DFT results

Calculations on the neutral Ni vacancy in Y3Co7Ni2 (C2/m, no. 12) (36-atom cell, μi = μi(pure element)) with PET-OMat-S (machine-learned potential) yield a formation energy of 1.24 eV.